First-principles data

Q: What does r2SCAN give for a dilute Nb solute in W (space group Im-3m)?
A: The solution energy of Nb on the W site is -0.34 eV, the W-site substitutional solution enthalpy of Nb at solute saturation is -0.04 eV and the volume change per Nb atom substituting for W is 1.7 Å3.